| Formula | Symmetry | System | Method | Remark | Result |
|---|---|---|---|---|---|
| Fe4GaAl3 | Pmmm | Os substituting for Fe (next to 8 Al), 1 in 16 | PBEsol+DMFT | - | maximum long-time d-shell magnetic moment in the paramagnetic phase 0.803 μB; maximum instantaneous local moment of a d shell 1.831 μB |
| BaCuAsS4 | I-4, no. 82 | - | r2SCAN meta-GGA | - | lattice constant a 6.883 Å; unit cell dimension c 7.990 Å |
| ordered Zr0.75Ti0.25Se2 | R-3m, no. 166 | - | r²SCAN+D3(BJ) | doubtful: the gap is so narrow that the bands may be inverted | directional harmonic mean hole mass ⟨1/mh*⟩⁻¹ 0.244 m₀ |
| BaB2GeO6 | R-3, no. 148 | Ga on the Ge site (Ga_Ge), 1 in 7 | r2SCAN meta-GGA | - | lattice constant a 4.880 Å; unit cell dimension c 17.13 Å; mean dopant-site bond length (CN = 6) 1.961 Å; volumetric strain based on volume per atom 0.355 % |
| Mg3Zn2Sn | P4/mmm, no. 123 | neutral Zn on the Sn site (Zn_Sn), 54-atom cell, from the pure elements | r²SCAN+rVV10 | doubtful | ΔEf 0.4 eV |
| Sc3RuCo2Ga3 | P31m, no. 157 | - | r²SCAN+rVV10 | - | D(E) averaged from about 0.4 eV below to about 0.4 eV above EF 0.733 states/eV per atom; degree of spin polarisation around EF -20.58 %; highest spin magnetic moment among all atomic sites 1.075 μB |
| MgRhSi2 | Cmcm, no. 63 | neutral interstitial N atom (N_i), 32-atom cell, from the pure elements | optB88-vdW | doubtful: it includes the strain energy of another functional's geometry | ΔEf -0.3 eV |
| Co2Pd2Ni5 | C2/m, no. 12 | - | DFT (PBEsol) | - | D(E) averaged from about 0.2 eV below to about 0.2 eV above EF 1.139 states/eV per atom; degree of spin polarisation around EF -72.40 %; Hill-averaged shear modulus GH 98.48 GPa; E_Hill 257.3 GPa; highest spin magnetic moment among all atomic sites 1.858 μB; Poisson's ratio (Hill) 0.306 |
| In3PAsSb | P-4m2 | neutral In interstitial, 24-atom cell, from the pure elements | r2SCAN meta-GGA | doubtful | ΔEf 2.1 eV |
| NpAs2 | P4/nmm, no. 129 | neutral As vacancy defect (Vac_As) (5-fold site), 24-atom cell, Np-rich | DFT-LDA | doubtful: it includes the strain energy of another functional's geometry | ΔEf 2.3 eV |
| ScInSe2(11-20) slab | R-3m, no. 166 | 9.6 Å film | HSE06 hybrid DFT | - | VBM depth below vacuum 4.3 eV |
| Ca5AuZn4 | P4/mmm | (110) surface, 5.1 Å film | r²SCAN+D3(BJ)-ATM | - | D(E) averaged from about 0.2 eV below to about 0.2 eV above EF 0.587 states/eV per atom |